First-principles data

## Ba3Lu2O5Cl2 (I4/mmm)
a fit to the RPA's screening (on r2SCAN's bands) results
range-separation parameter: 1.36 Å⁻¹